Simulation summary

Compound & System & Method & Remark & Result \\
\hline
Si on Hf's site near the interface of HfO2 on Si(001) & 3.6 Å into the amorphous HfO2 from interface 1, the upper (001) face of Si against HfO2, at a site bonded to 8 O, Fermi level at the VBM of Si, against Si and hcp Hf & HISS & one site in one model; includes a wider rearrangement of the stack; not converged with the cell's size; a hybrid's energy for a metal is a doubtful reference; not checked against measurements & E$_{f}$ (q = 0) 1.38 eV \\
PF/Mo$_{5}$Si$_{3}$(110) (Si-terminated) & - & r²SCAN+rVV10//rev-vdW-DF2 & the same calculation in rev-vdW-DF2 missed its lab check & ΔE$_{f}$ (vs. HF(g), PH$_{3}$(g), H$_{2}$(g)) -1.34 eV \\
near-interface indium vacancy in the Al$_{2}$O$_{3}$/As-terminated In$_{0.5}$Ga$_{0.5}$As(001) stack & 2.3 Å into the In0.5Ga0.5As from interface 2, the lower As-terminated (001) face of In0.5Ga0.5As against Al2O3, at a site bonded to 4 As, Fermi level at the VBM of In0.5Ga0.5As, against tetragonal In & HISS & one site in one model; includes a wider rearrangement of the stack; a hybrid's energy for a metal is a doubtful reference; not checked against measurements & E$_{f}$ (q = -2) 4.35 eV; E$_{f}$ (q = -3) 5.91 eV \\
CH3CHOH adsorbed on Ru(0001) precovered with 2.9 tmm per nm² & 1.02 nm² cell, tmm: trimethylenemethane & r²SCAN+rVV10//rev-vdW-DF2 & the same calculation in rev-vdW-DF2 missed its lab check on clean surfaces & ΔE$_{f}$ (vs. CH$_{4}$(g), H$_{2}$O(g), H$_{2}$(g)) 2.23 eV; ΔΔE_ads vs. clean surface (positive = weaker binding) 0.99 eV \\